Computed values

| formula | space group | functional | remark | result |
|---|---|---|---|---|
| LiScRhSb | F-43m | GGA-PBEsol | - | single-crystal elastic constant C44 86.11 GPa; polycrystalline Poisson's ratio ν (Hill average) 0.278; speed of sound (longitudinal, polycrystalline) 5.327 km/s; polycrystalline transverse sound velocity 2.954 km/s; Debye temperature (elastic) 388.0 K |
| MnFeNi4 | Pmmm | r²SCAN | - | magnetization M 1.5 Bohr magnetons per atom |
| cubic TiS2 | Fd-3m | HSE | without LO-TO splitting | ω_max(Γ) 394 cm^-1 |
| BiAsOS2 | Ima2 | GGA-PBEsol | without LO-TO splitting | ω_max(Γ) 428 cm^-1 |
| LiZrCu4 | F-43m | HSE | - | minimum optical phonon frequency ω_min at the Γ point (imaginary modes negative) 102.6 cm^-1 |
| HfNb2WP4 | Pmm2 | r²SCAN | - | crystal density 8.716 g/cm³; average nearest-neighbor distance ⟨d_NN⟩ 2.529 Å; cell parameter a 3.332 Å; cell length b 3.336 Å; c lattice constant 11.52 Å; average distance from the Hf site to its 6 nearest neighbors 2.592 Å |
| Zn3PdCu4 | Im-3m | GGA-PBEsol | - | atomic volume 13 Å³/atom |
| Au2HgPbTe4 | I-42m | GGA-PBEsol | - | ΔE_f 0.0 eV per atom |